Simulation summary

compound; case; method; remark; neutral F removal energy at frozen geometry [eV]
fluorinated m-HfO2(001) (7.6 bridging F nm⁻²), further modified with 5.7 nm⁻² of O each replaced by 2 F; recoil ejection of F from the surface, kick along the outward normal to the F atom, which has 3 F-Hf bonds to the surface and lies 2.37 Å below the highest atom, 1.06 nm² cell at 0 K; DFT (r2SCAN); not checked against measurements; 7.38